{"formula": "monoclinic NaRb3S6Th2", "sg": "C2/m, no. 12", "case": "at a temperature of 300 K", "xc": "r²SCAN+rVV10", "ω at 50% κ_ph accumulation (100 nm grains) [cm^-1]": 43, "ω at 90% κ_ph accumulation (100 nm grains) [cm^-1]": 100}
{"formula": "orthorhombic In2O5V", "sg": "Pna21, no. 33", "case": "at a temperature of 600 K", "xc": "r²SCAN+U", "ω at 50% κ_ph accumulation (100 nm grains) [cm^-1]": 69, "ω at 90% κ_ph accumulation (100 nm grains) [cm^-1]": 363}
{"formula": "Pr3Au3Sb4", "sg": "I-43d", "case": "at 600 K", "xc": "r²SCAN+rVV10", "ω at 50% κ_ph accumulation (100 nm grains) [cm^-1]": 33, "ω at 90% κ_ph accumulation (100 nm grains) [cm^-1]": 72}
{"formula": "orthorhombic AlO5Sr2V", "sg": "Ima2, no. 46", "case": "at a temperature of 600 K", "xc": "r²SCAN+U", "ω at 50% κ_ph accumulation (100 nm grains) [cm^-1]": 73, "ω at 90% κ_ph accumulation (100 nm grains) [cm^-1]": 431}
{"formula": "rhombohedral O6Sc2TiV", "sg": "R3, no. 146", "case": "at a temperature of 300 K", "xc": "r²SCAN+U", "ω at 50% κ_ph accumulation (100 nm grains) [cm^-1]": 116, "ω at 90% κ_ph accumulation (100 nm grains) [cm^-1]": 248}
{"formula": "orthorhombic Gd2IrO6", "sg": "P212121, no. 19", "case": "at a temperature of 600 K", "xc": "r2SCAN", "ω at 50% κ_ph accumulation (100 nm grains) [cm^-1]": 47, "ω at 90% κ_ph accumulation (100 nm grains) [cm^-1]": 119}
{"formula": "cubic Be3Cd4O12SSi3", "sg": "P-43n, no. 218", "case": "at a temperature of 300 K", "xc": "r2SCAN", "ω at 50% κ_ph accumulation (100 nm grains) [cm^-1]": 57, "ω at 90% κ_ph accumulation (100 nm grains) [cm^-1]": 297}
{"formula": "rhombohedral Bi2MnO6Ti", "sg": "R3, no. 146", "case": "at a temperature of 300 K", "xc": "r²SCAN+U", "ω at 50% κ_ph accumulation (100 nm grains) [cm^-1]": 49, "ω at 90% κ_ph accumulation (100 nm grains) [cm^-1]": 211}